Calculated properties

r²SCAN with HSE06's shift predicts that glassy Ta2O5–TiO2–WO3 (29.9 mol% Ta2O5, 40.3 mol% TiO2, 29.9 mol% WO3) (remark: a learned potential made the glass) has a computed Tauc band gap of 4.18 eV and a RI at 633 nm of 2.093.
r²SCAN with HSE06's shift predicts that glassy Si0.77Y0.23O0.48N0.94 (remark: a learned potential made the glass) has a computed Tauc band gap of 4.33 eV and a RI at 633 nm of 1.979.
r²SCAN with HSE06's shift gives glassy Ta2O5–HfO2–Lu2O3–Y2O3 (25 mol% Ta2O5, 43.8 mol% HfO2, 21.9 mol% Lu2O3, 9.4 mol% Y2O3) (remark: a learned potential made the glass) a computed Tauc band gap of 5.00 eV and a RI at 633 nm of 2.052.
r²SCAN with HSE06's shift predicts that amorphous Al56Hf44 oxynitride with 13% N (remark: a learned potential made the glass) has a computed Tauc band gap of 4.45 eV and a RI at 633 nm of 1.983.
r²SCAN with HSE06's shift predicts that glassy TiO2–ZnO–Nb2O5 (68.1 mol% TiO2, 23.8 mol% ZnO, 8.1 mol% Nb2O5) (remark: a learned potential made the glass) has a computed Tauc band gap of 4.07 eV and a RI at 633 nm of 2.310.
r²SCAN with HSE06's shift predicts that glassy Al2O3–SiO2–B2O3 (32.1 mol% Al2O3, 50.7 mol% SiO2, 17.2 mol% B2O3) (remark: a learned potential made the glass) has a computed Tauc band gap of 6.60 eV and a RI at 633 nm of 1.530.
r²SCAN with HSE06's shift predicts that amorphous B70Mg22Zr8 oxide (remark: a learned potential made the glass) has a computed Tauc band gap of 6.21 eV and a RI at 633 nm of 1.599.
r²SCAN with HSE06's shift predicts that amorphous Ge25Sb25Te50 (remark: a learned potential made the glass; this method failed a lab check: Tauc gap, between like materials) has a computed Tauc band gap of 0.481 eV.
r²SCAN with HSE06's shift gives amorphous Al77Mg23 oxide (remark: a learned potential made the glass) a computed Tauc band gap of 5.13 eV and a RI at 633 nm of 1.665.
r²SCAN with HSE06's shift predicts that amorphous Ta54Ti36Si10 oxide (remark: a learned potential made the glass) has a computed Tauc band gap of 4.27 eV and a RI at 633 nm of 2.158.
r²SCAN with HSE06's shift gives glassy Si0.9B0.1O0.65N0.86 (remark: a learned potential made the glass) a computed Tauc band gap of 4.89 eV and a RI at 633 nm of 1.816.
r²SCAN with HSE06's shift gives amorphous Ti50Al30Hf20 oxide (remark: a learned potential made the glass) a computed Tauc band gap of 4.15 eV and a RI at 633 nm of 2.153.
r²SCAN with HSE06's shift gives glassy HfO2–SiO2–Bi2O3 (72.4 mol% HfO2, 19.5 mol% SiO2, 8.1 mol% Bi2O3) (remark: a learned potential made the glass) a computed Tauc band gap of 4.63 eV and a RI at 633 nm of 2.041.
r²SCAN with HSE06's shift gives glassy As5Se95 (at.%) (remark: a learned potential made the glass; this method failed a lab check: Tauc gap, between like materials) a computed Tauc band gap of 1.59 eV.
r²SCAN with HSE06's shift predicts that amorphous Si58Ca28Al14 oxynitride with 7% N (remark: a learned potential made the glass) has a computed Tauc band gap of 6.03 eV and a RI at 633 nm of 1.618.
r²SCAN with HSE06's shift gives glassy La0.75Al0.25O0.64N0.57 (remark: a learned potential made the glass) a computed Tauc band gap of 2.96 eV and a RI at 633 nm of 2.346.